At the GGA-PBEsol level, Si6C [R3m] shows a density of states within about 0.4 eV of the Fermi level of 0.123 states/eV per atom.